First-principles data

dried a-SiO2 with strained, exposed Si atoms and 1.4 free OH groups per nm², C atom (in C4H10Al; bonded to 2 H, C and Al; one of 2 alike) of reacted AlEt3 (split into C4H10Al (on O) and C2H5 (on Si)), adsorption density 0.69 nm⁻²; PBEsol ΔSCF on r2SCAN+rVV10 geometries (remark: not checked against measurements; one small patch, and a learned potential made the glass; the surface is metastable, as it has a lower form; other products may be lower); ΔBE(C 1s) vs. C bonded to 2 H, C and Al in AlEt3(g) -0.23 eV